Computed values

InAlP2 [P3m1], -0.8% biaxial strain in the (0001) plane by GW (G0W0@PBE) -> calculated band-gap energy 2.04 eV; vs lab value: Al0.5In0.5P (alloy, F-43m): smallest direct gap = 2.61 eV (film, 6e+17 carriers per cm³, p-type cladding layer in laser structure, photoreflectance)